DFT results

Task: estimate the r2SCAN on r2SCAN+rVV10 geometries result for a C atom (in a molecule with no bond to the surface; bonded to 3 H and C; 1.4 Å below the adsorbate-free surface's top heavy atom) of intact adsorbed acetylacetone (enol) on TMS-functionalized α-cristobalite SiO₂(101) with 2.4 O-TMS and 2.4 OH per nm² (adsorption density 0.61 nm⁻²) (remark: one of several forms of this termination; at best metastable, as a reacted form is lower).
Answer: atoms-in-molecules (AIM) charge on C in the ground state 0.00 e, q_Bader(C) with the core hole (hole charge included) -1.15 e and screening electrons gained by the adsorbate with the core hole (Bader count, which overstates charge transfer) 0.07